Computed values

At the DFT-r2SCAN level, Rb₂ScAlF₄Cl₄ (I4/mmm, No. 139) shows a formation energy of -3.04 eV/atom.